Calculated properties

r2SCAN run on P_Mo at the (112)[1-10] symmetric tilt grain boundary in C11b MoSi2, 1 solute atom per 0.82 nm² (remark: not checked against measurements; the solute relaxes over 1 Å off that site) finished: E_seg at the most stable segregation site, relative to a substitutional site in bulk MoSi2 (negative if bound) = -2.63 eV